Simulation summary

BaHfCCl (R3m, rhombohedral), neutral antisite chlorine on the carbon sublattice (Cl_C), 28-atom cell, from the pure elements / DFT (PBE) / formation energy: 0.08 eV
Na3LiI4 (P-43m), neutral Li vacancy, 32-atom cell, from the pure elements / PET-OMat-S (machine-learned potential) / formation energy: 2.98 eV
iridium(IV) oxide (IrO2) (P4_2/mnm, tetragonal), neutral missing oxygen atom (v_O), 24-atom cell, Ir-rich / r2SCAN meta-GGA (remark: doubtful: it includes the strain energy of another functional's geometry) / formation energy: 2.10 eV
Sb2Se2Te, neutral missing antimony atom (v_Sb) (next to 3 Se and 3 Te) in a sheet, under +1.5% of biaxial strain in its plane, 35-atom cell, from the pure elements / revPBE (remark: doubtful: it includes the strain energy of another functional's geometry) / formation energy: 2.14 eV